{"compound": "2H-WSe2", "space_group": "P63/mmc", "system": "W vacancy defect paired with interstitial H (Vac_W–H_i), 2H polytype, at the measured lattice, charge -1, C2v symmetry", "method": "PBEsol", "remark": "the ground state's spin is unsure; may depend on the cell's size and k-points", "average H–W bond length over 2 bonds to the defect H [Å]": 1.872}